{"formula": "α-quartz silica", "case": "complex of substitutional F on the O site and substitutional P on the Si site, defect charge -1, electron spin 1/2, point symmetry ~C1", "xc": "HSE06", "remark": "this charge is never the stable one", "sum of F atomic spin populations [electrons]": 0.04, "sum of O atomic spin populations [electrons]": 0.28, "sum of P atomic spin populations [electrons]": 0.40, "sum of Si atomic spin populations [electrons]": 0.27}
{"formula": "ordered Hf0.5Zr0.5O2", "sg": "Pc", "case": "complex of substitutional F on the O site and an O vacancy, polar orthorhombic phase, Hf and Zr in alternate (001) planes, charge 0, spin 1/2, on the O site with 2 Hf and 1 Zr at a mean 2.11 Å and the O site with 2 Hf and 2 Zr at a mean 2.19 Å, about C1 symmetry", "xc": "DD-PBE0 on HSE06 geometries", "sum of F atomic spin populations [electrons]": 0.01, "sum of Hf atomic spin populations [electrons]": 0.33, "sum of O atomic spin populations [electrons]": 0.28, "sum of Zr atomic spin populations [electrons]": 0.39}